{"formula": "BiCoO(AsO4)", "sg": "P-1", "xc": "r2SCAN+U", "largest site-resolved magnetic moment [μB]": 2.60, "net magnetization [T]": 0.00, "energy advantage of parallel spin alignment over the best alternative arrangement [meV per magnetic atom]": -4}
{"formula": "CaUIr2", "sg": "R-3m", "xc": "PBE", "largest site-resolved magnetic moment [μB]": 0.56, "net magnetization [T]": 0.07, "unsigned degree of spin polarisation at EF [%]": 42, "energy advantage of parallel spin alignment over the best alternative arrangement [meV per magnetic atom]": 1}
{"formula": "Li2CuZrO4", "sg": "Cccm", "xc": "r²SCAN", "largest site-resolved magnetic moment [μB]": 0.65, "net magnetization [T]": 0.00, "energy advantage of parallel spin alignment over the best alternative arrangement [meV per magnetic atom]": -1}
{"formula": "Sr2VMoO6", "sg": "P2_1/c", "xc": "r2SCAN+U", "largest site-resolved magnetic moment [μB]": 0.96, "net magnetization [T]": 0.00, "energy advantage of parallel spin alignment over the best alternative arrangement [meV per magnetic atom]": -68}